Simulation summary

[rev-vdW-DF2] single indium solute atom on a substitutional site 5.2 Å below the (111) surface of molybdenum (remark: this method missed its lab check on pure metals): substitution energy of In for Mo (In referenced to gas-phase InH3 minus 3/2 H2, Mo to solid Mo) = -0.64 eV